Calculated properties

Calculations on HgZnSn2As4 [I-4] (face: (0 0 1)) with r²SCAN+rVV10, with faces that a learned potential relaxed and DFT didn't yield a nanoparticle formation energy ΔEf at a size of 5 nm, using slab models relaxed only with a machine-learned interatomic potential of 0.014 eV atom⁻¹.
With r²SCAN, with faces that a learned potential relaxed and DFT didn't, we obtain for B2 Ca2 O5 [P2₁2₁2₁] a nanoparticle formation energy ΔEf at a size of 5 nm, using slab models relaxed only with a machine-learned interatomic potential of -2.959 eV atom⁻¹.
With r²SCAN+U, with faces that a learned potential relaxed and DFT didn't, we obtain for Ge2 Mg1 Ni1 O6 [C2/c] a nanoparticle formation energy ΔEf at a size of 5 nm, using slab models relaxed only with a machine-learned interatomic potential of -1.940 eV atom⁻¹.
With r²SCAN, with faces that a learned potential relaxed and DFT didn't, we obtain for RbBiO2 [C2/c] a nanoparticle formation energy ΔEf at a size of 5 nm, using slab models relaxed only with a machine-learned interatomic potential of -1.400 eV atom⁻¹.
Calculations on PdAs2O6 [P-31m] with r²SCAN, with faces that a learned potential relaxed and DFT didn't yield a nanoparticle formation energy ΔEf at a size of 5 nm, using slab models relaxed only with a machine-learned interatomic potential of -0.991 eV atom⁻¹.
With r²SCAN, with faces that a learned potential relaxed and DFT didn't, we obtain for Mn1 Pd2 [Pnma] a nanoparticle formation energy ΔEf at a size of 5 nm, using slab models relaxed only with a machine-learned interatomic potential of -0.244 eV atom⁻¹.
Calculations on celestite (SrSO₄) with r²SCAN, with faces that a learned potential relaxed and DFT didn't yield a nanoparticle formation energy ΔEf at a size of 5 nm, using slab models relaxed only with a machine-learned interatomic potential of -2.362 eV atom⁻¹.
Calculations on Ag3 Se4 Sn1 [I4̄2m] (face: (0 0 1)) with r²SCAN+rVV10, with faces that a learned potential relaxed and DFT didn't yield a nanoparticle formation energy ΔEf at a size of 5 nm, using slab models relaxed only with a machine-learned interatomic potential of -0.126 eV atom⁻¹.
Calculations on Mo1 O5 P1 [Cc] with r²SCAN+U, with faces that a learned potential relaxed and DFT didn't yield a nanoparticle formation energy ΔEf at a size of 5 nm, using slab models relaxed only with a machine-learned interatomic potential of -2.124 eV atom⁻¹.
With r²SCAN, with faces that a learned potential relaxed and DFT didn't, we obtain for Pd1 Ti1 Zr1 [P4/nmm] a nanoparticle formation energy ΔEf at a size of 5 nm, using slab models relaxed only with a machine-learned interatomic potential of -0.157 eV atom⁻¹.
Calculations on Pd1 Te5 [P2/m] with r²SCAN, with faces that a learned potential relaxed and DFT didn't yield a nanoparticle formation energy ΔEf at a size of 5 nm, using slab models relaxed only with a machine-learned interatomic potential of -0.033 eV atom⁻¹.
Calculations on Er2OsCd [P4/mmm] with r²SCAN+rVV10, with faces that a learned potential relaxed and DFT didn't yield a nanoparticle formation energy ΔEf at a size of 5 nm, using slab models relaxed only with a machine-learned interatomic potential of -0.164 eV atom⁻¹.
Calculations on La1 Mg2 Ni9 [R3̄m] with r²SCAN, with faces that a learned potential relaxed and DFT didn't yield a nanoparticle formation energy ΔEf at a size of 5 nm, using slab models relaxed only with a machine-learned interatomic potential of 0.006 eV atom⁻¹.
Calculations on Ca1 Ni1 O7 P2 [P1̄] with r²SCAN+U, with faces that a learned potential relaxed and DFT didn't yield a nanoparticle formation energy ΔEf at a size of 5 nm, using slab models relaxed only with a machine-learned interatomic potential of -2.538 eV atom⁻¹.
With r²SCAN+U, with faces that a learned potential relaxed and DFT didn't, we obtain for Cu1 O6 V2 [P1̄] a nanoparticle formation energy ΔEf at a size of 5 nm, using slab models relaxed only with a machine-learned interatomic potential of -1.915 eV atom⁻¹.
With r²SCAN, with faces that a learned potential relaxed and DFT didn't, we obtain for B3 Co1 Mn1 [Cmcm] a nanoparticle formation energy ΔEf at a size of 5 nm, using slab models relaxed only with a machine-learned interatomic potential of -0.138 eV atom⁻¹.
With r²SCAN+rVV10, with faces that a learned potential relaxed and DFT didn't, we obtain for As3 Cd2 N1 Pb2 [C2] (face: (1 0 0)) a nanoparticle formation energy ΔEf at a size of 5 nm, using slab models relaxed only with a machine-learned interatomic potential of 0.266 eV atom⁻¹.
Calculations on T′-phase La₂CuO₄ with r²SCAN+rVV10, with faces that a learned potential relaxed and DFT didn't yield a nanoparticle formation energy ΔEf at a size of 5 nm, using slab models relaxed only with a machine-learned interatomic potential of -2.794 eV atom⁻¹.
Calculations on NiSnO3 [R-3] with r²SCAN+U, with faces that a learned potential relaxed and DFT didn't yield a nanoparticle formation energy ΔEf at a size of 5 nm, using slab models relaxed only with a machine-learned interatomic potential of -1.485 eV atom⁻¹.
With r²SCAN, with faces that a learned potential relaxed and DFT didn't, we obtain for tetragonal Nb₃Si a nanoparticle formation energy ΔEf at a size of 5 nm, using slab models relaxed only with a machine-learned interatomic potential of -0.120 eV atom⁻¹.
With r²SCAN+U+rVV10, with faces that a learned potential relaxed and DFT didn't, we obtain for GdCuO2 [R-3m] a nanoparticle formation energy ΔEf at a size of 5 nm, using slab models relaxed only with a machine-learned interatomic potential of -2.432 eV atom⁻¹.